RbAuSe in No. 63
functional: r2SCAN
electronic part of the relative permittivity at the r²SCAN level: 4.58

defect chalcopyrite CdGa₂Se₄ in No. 82
functional: r2SCAN
electronic part of the relative permittivity at the r²SCAN level: 6.60
experiment: electronic permittivity 6.7 (in the basal plane)